DFT results

Within r2SCAN, tetragonal Al2Zn2Yb (I4/mmm, tetragonal) is found to have a shear modulus of 47.6 GPa and a Young's modulus of 118 GPa.

Within r2SCAN, Ni3Pt2Sn4 (P3m1) is found to have a shear modulus of 56 GPa and a Young's modulus of 147 GPa.